- Ba<sub>3</sub>AgSbO<sub>6</sub> in R-3c, #167, calculated at 300 K: r²SCAN lattice thermal conductivity κ<sub>L</sub> 1.9 W/m-K, lattice thermal conductivity κ<sub>l</sub> in the absence of isotopic disorder 1.9 W/m-K, lattice thermal conductivity κ<sub>L</sub> for 100 nm grains 1.5 W/m-K, lattice heat diffusivity 0.90 mm²/s, volumetric specific heat at constant volume 2.11 MJ/(m³ K), mode-heat-capacity-weighted average anharmonic linewidth as a percentage of frequency 3.5